Calculated properties

| Compound | Theory | Shortest distance across the interface [Å] | Interfacial dipole energy [eV] |
|---|---|---|---|
| film of Sb(0001) [R-3m] on ZnSiN2(010) [Pna2_1] | r2SCAN+rVV10 | 2.65 | -0.705 |
| film of Ni3P(110) [I-4] on BaZrO3(100) [Pm-3m] | r2SCAN+rVV10 | 2.03 | 1.66 |